DFT results

DFT-r2SCAN run on Ag4Cd3Al [P4/mmm] finished: bulk modulus B = 91 GPa
r2SCAN+rVV10 run on Ta2Te2Se [C2/m] finished: bulk modulus B = 46 GPa
r2SCAN+D4 run on Ag(C5H5N)(SCN) [P212121] finished: bulk modulus B = 11 GPa
DFT-r2SCAN run on Ca2Ag5Zn5 [Pmmm] finished: bulk modulus B = 76 GPa
DFT-r2SCAN run on BaTm2Se4 [Pnma] finished: bulk modulus B = 58 GPa
r2SCAN+rVV10 run on Y2PS [I41/amd] finished: bulk modulus B = 97 GPa
DFT-PBEsol run on Ho3GeSi4 [P-62c] finished: bulk modulus B = 93 GPa
DFT-r2SCAN run on Zr5CuIn3 [P-62m] finished: bulk modulus B = 105 GPa
r2SCAN+rVV10 run on AgHg2InS4 [I-42m] finished: bulk modulus B = 62 GPa
r2SCAN+rVV10 run on cubic yttrium(III) oxide [Ia-3] finished: bulk modulus B = 152 GPa [experiment: bulk modulus = 145 GPa]
DFT-r2SCAN run on AgSc7B24O48 [P1] finished: bulk modulus B = 41 GPa
r2SCAN+rVV10 run on Zr2PdGe [P21/m] finished: bulk modulus B = 143 GPa
r2SCAN+rVV10 run on Co8Pt [Cmcm] finished: bulk modulus B = 235 GPa
r2SCAN+rVV10 run on NaTi4Te8 [R-3m] finished: bulk modulus B = 22 GPa
DFT-r2SCAN run on Cu6SnO8 [Fm-3m] finished: bulk modulus B = 150 GPa
r2SCAN+U run on Li24PbMn3Cl32 [I4/mmm] finished: bulk modulus B = 30 GPa
DFT-r2SCAN run on LiSr2NiN2 [Pmmm] finished: bulk modulus B = 76 GPa
r2SCAN+U+rVV10 run on orthorhombic nickel orthoarsenate finished: bulk modulus B = 156 GPa
r2SCAN+U+rVV10 run on CaCuF4 [I4/mcm] finished: bulk modulus B = 92 GPa
r2SCAN+rVV10 run on BiAsTeSe2 [R3m] finished: bulk modulus B = 35 GPa
DFT-PBEsol run on Ca32Ti7MoN32 [P1] finished: bulk modulus B = 92 GPa
r2SCAN+rVV10 run on Ca3In2Br8 [C2/m] finished: bulk modulus B = 17 GPa
DFT-r2SCAN run on TbNi2In [Pmma] finished: bulk modulus B = 99 GPa
DFT-r2SCAN run on LaY3Sc4O12 [Pm] finished: bulk modulus B = 175 GPa